formula	symmetry	functional	result
BiPbKTeO6	P1, triclinic	HSE06	calculated least direct gap 4.01 eV; calculated band gap with spin-orbit coupling 3.49 eV
NaMgGeSe3	C2/m	HSE06	calculated least direct gap 3.03 eV; calculated band gap with spin-orbit coupling 2.94 eV
W3Zn3O8	R-3m, rhombohedral	HSE06	calculated least direct gap 2.33 eV; calculated band gap with spin-orbit coupling 2.02 eV
Na3Ga3SiSe8	P4/nbm	HSE06	calculated least direct gap 2.62 eV
Mg3Si4H4Br6	P-3m1, trigonal	HSE06	calculated least direct gap 3.17 eV; calculated band gap with spin-orbit coupling 2.88 eV
CdMg2As2	P63mc, hexagonal	HSE06	calculated least direct gap 0.84 eV; calculated band gap with spin-orbit coupling 0.73 eV
dibarium silicide (Ba2Si)	Fm-3m, cubic	HSE06	calculated least direct gap 0.39 eV; calculated band gap with spin-orbit coupling 0.33 eV; density 3.93 g/cm³; energy above competing phases 31 meV/atom
Ir2BeO4	Pnma, orthorhombic	HSE06	calculated least direct gap 2.91 eV; density 11.01 g/cm³; energy above competing phases 118 meV/atom
ScLaSeS2	Pnma, orthorhombic	HSE06	calculated least direct gap 2.54 eV; density 4.52 g/cm³; energy above competing phases 18 meV/atom
AlGeTe	R-3m	HSE06	calculated least direct gap 1.52 eV; calculated band gap with spin-orbit coupling 1.08 eV
Ga2CaSiO6	P-1, triclinic	HSE06	calculated least direct gap 5.52 eV; calculated band gap with spin-orbit coupling 5.39 eV
Li4NaCs2SbTe2	I4/mmm, tetragonal	HSE06+D3	calculated least direct gap 1.97 eV; calculated band gap with spin-orbit coupling 1.75 eV; density 4.40 g/cm³; energy above competing phases 23 meV/atom
Sn12Ge11TeO48	P1, triclinic	B3LYP	calculated least direct gap 2.37 eV; calculated band gap with spin-orbit coupling 1.83 eV; density 6.47 g/cm³; energy above competing phases 95 meV/atom
Ba3CaAs2F2	P-1	HSE06+D3	calculated least direct gap 2.33 eV; calculated band gap with spin-orbit coupling 2.28 eV; density 4.99 g/cm³; energy above competing phases 30 meV/atom
Al17P18H3	R3m, rhombohedral	HSE06	calculated least direct gap 2.77 eV
copper niobate (CuNb2O6)	Pbcn, orthorhombic	HSE06	calculated least direct gap 3.21 eV